Computed values

Crystal; System; Theory; Remark; Result
monoclinic HfO₂(1̄11) hydroxylated to 2.3 OH/nm² at terminal sites and 2.3 OH/nm² at bridging sites; "reaction O-H* + HfCl4 → O-HfCl3* + HCl at a full inhibitor layer of butanethiol (bound by BuSH + OH* → C4H9S* + H2O; 3.8 per nm²), 1.31 nm² cell, gas at 10 Pa"; transition-state theory on ωB97M-V//r²SCAN+rVV10; "not checked against measurements; from a constrained structure, not a true saddle; the true top may be higher; with estimated vibrations"; log10 of the rate constant of the reaction from the adsorbed state in s⁻¹ (250 °C) -3.0
Co(0001) surface with a full monolayer of hydrogen adsorbed at fcc sites; MoCl5 adsorbed, 0.84 nm² cell; rev-vdW-DF2//r²SCAN+rVV10; "not checked against measurements; a structure isn't fully relaxed; the adsorbed molecule has a nearly broken bond"; molecular adsorption energy (negative if bound) -0.37 eV
pristine TiN(100); reaction ZrCp(NMe2)3 → Zr(NMe2)3* + C5H5* (ZrCp(NMe2)3 = (cyclopentadienyl)tris(dimethylamido)zirconium), 1.16 nm² cell; optB88-vdW//r²SCAN+rVV10; "r2SCAN+rVV10 missed its lab check on barriers; from a constrained structure, not a true saddle"; transition-state energy (relative to the separated reactants) -1.17 eV
clean W(110) surface; "reaction HfCp(OMe)3 → Hf(C5H5)(OMe)2* + OMe* (HfCp(OMe)3 = (cyclopentadienyl)trimethoxohafnium) at a full inhibitor layer of butanethiol (bound by BuSH → C4H9S* + ½ H2; 6.1 per nm²), less one molecule per cell,, 1.48 nm² cell, gas at 10 Pa"; transition-state theory on rev-vdW-DF2//r²SCAN+rVV10; "not checked against measurements; from a constrained structure, not a true saddle; the final products' energy is unknown; the inhibitors move aside, over an unknown barrier; the reference layer relaxed to a lower form; with estimated vibrations"; "log10 of the net rate per site in s⁻¹, ignoring competing reactions (150 °C) -48.4; log10 of the net rate per site in s⁻¹, ignoring competing reactions (250 °C) -40.4; log10 of the net rate per site in s⁻¹, ignoring competing reactions (350 °C) -34.9"
clean Ru(0001) surface; "H2O adsorbed on a full inhibitor layer of 1,3-dimethylimidazol-2-ylidene (bound by IMe → C5H7N2* + ½ H2; 3.8 per nm²), 1.57 nm² cell, gas at 10 Pa"; transition-state theory on rev-vdW-DF2//r²SCAN+rVV10; "r2SCAN+rVV10 missed its lab check on layers' densities and losses; may be too slow, as its settled product isn't used"; log10 of the equilibrium fractional coverage by the intact molecule, ignoring reactions (250 °C) -7.2
a-SiO₂ with an OH site density of 4.1 sites/nm²; "reaction O-H* + HfCl4 → O-HfCl3* + HCl at a full inhibitor layer of octylphosphonic acid (bound by OctPO3H2 + OH* → PC8H18O3* + H2O; 4.1 per nm²), less one molecule per cell,, 1.45 nm² cell"; r²SCAN+rVV10; "one patch of a glass that a learned potential made; the reference layer relaxed to a lower form; the slab has a lower form"; "reacting H-Cl distance at the transition state 1.32 Å; reacting Hf-O distance at the transition state 2.02 Å; reacting O-H distance at the transition state 1.78 Å; reacting Hf-Cl distance at the transition state 2.87 Å"
bare Mo(110); "reaction MoO2Cl2 → MoO2Cl* + Cl* at a full inhibitor layer of hexanethiol (bound by HexSH → C6H13S* + ½ H2; 5.9 per nm²), less one molecule per cell,, 1.54 nm² cell, gas at 10 Pa"; transition-state theory on rev-vdW-DF2//r²SCAN+rVV10; "not checked against measurements; from a constrained structure, not a true saddle; the adsorbed precursor is ionized, so this holds only at about one per cell; the inhibitors move aside, over an unknown barrier; the rate leaves out the wait in a deeper state, so may be far too fast; the reference layer relaxed to a lower form; the top may be a constrained point on the way into the layer; with estimated vibrations"; "log10 of the net rate per site in s⁻¹, ignoring competing reactions (250 °C) -1.9; log10 of the net rate per site in s⁻¹, ignoring competing reactions (400 °C) -1.6; log10 of the net rate per site in s⁻¹, ignoring competing reactions (550 °C) -1.4"
a-Al₂O₃ with an OH site density of 7.2 sites/nm²; "reaction O-[C3H9Si]* + InMe3 → O-InMe2* + [C3H9Si]Me (InMe3 = trimethylindium) at a full inhibitor layer of (dimethylamino)trimethylsilane (bound by SiMe3(NMe2) + H* → SiC3H9* + C2H7N; 2.7 per nm²), 1.11 nm² cell, gas at 10 Pa"; transition-state theory on r²SCAN+rVV10; "not checked against measurements; one patch of a glass that a learned potential made; the slab has a lower form; with estimated vibrations"; "log10 of the prefactor of the reaction from the adsorbed state in s⁻¹ (250 °C) 11.3; log10 of the rate constant of the reaction from the adsorbed state in s⁻¹ (250 °C) -5.3"
bare Cu(111); "reaction HfCp2Me2 → Hf(C5H5)2Me* + Me* (HfCp2Me2 = bis(cyclopentadienyl)dimethylhafnium) at a full inhibitor layer of pyridine (bound by pyridine → C5H4N* + ½ H2; 4.7 per nm²), less one molecule per cell,, 1.48 nm² cell, gas at 10 Pa"; transition-state theory on r²SCAN+rVV10; "not checked against measurements; from a constrained structure, not a true saddle; its electronic state is in doubt; with estimated vibrations"; "Arrhenius activation energy of the reaction from the adsorbed state (250 °C) 1.70 eV; log10 of the prefactor of the reaction from the adsorbed state in s⁻¹ (250 °C) 12.0; log10 of the rate constant of the reaction from the adsorbed state in s⁻¹ (250 °C) -4.3; log10 of the reverse rate constant in s⁻¹ (250 °C) 4.1; log10 of the forward rate per site in s⁻¹, ignoring the reverse reaction (250 °C) -12.1"
wurtzite-structure (B4) CoO(0001) with 5.7 bridging OH per nm², standing in for the native oxide of cobalt; "reaction Ru(EtCp)2 → C14H17Ru* + H* (by C-H scission, and then H2O leaves to the gas; Ru(EtCp)2 = bis(ethylcyclopentadienyl)ruthenium) at a full inhibitor layer of (dimethylamino)trimethylsilane (bound by SiMe3(NMe2) + H* → SiC3H9* + C2H7N; 2.8 per nm²), less one molecule per cell,, 1.40 nm² cell, gas at 10 Pa"; transition-state theory on r²SCAN+rVV10; "not checked against measurements; with estimated vibrations"; "Arrhenius activation energy of the reaction from the adsorbed state (250 °C) 0.69 eV; log10 of the prefactor of the reaction from the adsorbed state in s⁻¹ (250 °C) 12.6; log10 of the rate constant of the reaction from the adsorbed state in s⁻¹ (250 °C) 5.9; log10 of the reverse rate constant in s⁻¹ (250 °C) 11.7; Arrhenius activation energy of desorption of the gaseous product (250 °C) 0.70 eV; log10 of the prefactor of desorption of the gaseous product in s⁻¹ (250 °C) 17.1"
2×1 reconstruction of the Si₀.₅Ge₀.₅ (100) surface terminated with one hydrogen per dimerized atom; reaction PH2(tBu) → PH(tBu)* + H* (PH2(tBu) = (tert-butyl)phosphine), 1.22 nm² cell; r²SCAN+rVV10; "this method missed its lab check on barriers; one random arrangement of the alloy"; "activation barrier (from the adsorbed state) 0.86 eV; transition-state energy (relative to the separated reactants) 0.51 eV"
amorphous MoO3 with 4.1 OH per nm² (a model of molybdenum's native oxide); "reaction C6H11* + H2 → C6H12 + H* at a full inhibitor layer of 3-hexyne (bound by hexyne + H* → C6H11*; 2.7 per nm²), 1.46 nm² cell, gas at 10 Pa"; transition-state theory on optB88-vdW//r²SCAN+rVV10; "r2SCAN+rVV10 missed its lab check on layers' densities and losses; one patch of a glass that a learned potential made"; "Arrhenius activation energy of the reaction from the adsorbed state (250 °C) 1.70 eV; log10 of the rate constant of the reaction from the adsorbed state in s⁻¹ (250 °C) -4.1; log10 of the reaction probability per collision (250 °C) -17.4"
a-Si₃N₄ slab terminated by NH₂ (4.3 nm⁻²) and NH (4.3 nm⁻²); "reaction N-H* + MoO2Cl2 → N-MoO2Cl* + HCl at a full inhibitor layer of octylphosphonic acid (bound by OctPO3H2 + NH2* → PC8H18O3* + NH3; 4.3 per nm²), less one molecule per cell,, 1.16 nm² cell"; ωB97M-V//r²SCAN+rVV10; "not checked against measurements; its edge-sharing tetrahedra may be unusually reactive; one patch of a glass that a learned potential made; the reference layer relaxed to a lower form; the slab has a lower form"; reaction energy (from the separated reactants to the adsorbed products) 0.22 eV
Si(100)-(2×1) with one Si–OH and one Si–H per dimer and all Si–OH sites along the same edge of the row; "tetrakis(dimethylamido)hafnium adsorbed on a full inhibitor layer of (dimethylamino)trimethylsilane (bound by SiMe3(NMe2) + H* → SiC3H9* + C2H7N; 3.4 per nm²), less one molecule per cell,, 1.18 nm² cell"; transition-state theory on ωB97M-V//r²SCAN+rVV10; "not checked against measurements; with estimated vibrations"; "Arrhenius activation energy of molecular desorption (250 °C) 0.83 eV; log10 of the rate constant of molecular desorption in s⁻¹ (150 °C) 9.2; log10 of the rate constant of molecular desorption in s⁻¹ (250 °C) 11.1; log10 of the rate constant of molecular desorption in s⁻¹ (350 °C) 12.4"
4H-SiC(0001), with one H on each top Si atom; reaction Si-H* + Ru(dmbd)(CO)3 → Si-Ru(CO)3(dmbd·H)* (Ru(dmbd)(CO)3 = tricarbonyl(2,3-dimethylbutadiene)ruthenium), 0.98 nm² cell, gas at 10 Pa; transition-state theory on HSE06-D3(BJ)//r²SCAN+rVV10; "r2SCAN+rVV10 missed its lab check on sticking probabilities; on the hexagonally stacked one of this polytype's two terraces; the product can fall back, so it assumes a further step that takes 1 s; with estimated vibrations"; "log10 of the net rate per site in s⁻¹, ignoring competing reactions (150 °C) -24.6; log10 of the net rate per site in s⁻¹, ignoring competing reactions (250 °C) -22.4; log10 of the net rate per site in s⁻¹, ignoring competing reactions (350 °C) -20.9; log10 of the net rate per site in s⁻¹, ignoring competing reactions (450 °C) -19.8"